Computed values

Ta on Al's site in zinc-blende AlP in F-43m (charge +2) was studied in r2SCAN meta-GGA, where its isotropic on-site force constant of Ta equals 19.4 eV/Å².
Within HSE06 hybrid DFT, Ta on In's site in wurtzite InN in P63mc (charge +2) (remark: from a small supercell, whose images affect the defect strongly) is found to have an on-site force constant of Ta along the softest direction of 34.2 eV/Å², a middle eigenvalue of the on-site force-constant matrix of Ta of 35.9 eV/Å² and an on-site force constant of Ta along the stiffest direction of 35.9 eV/Å².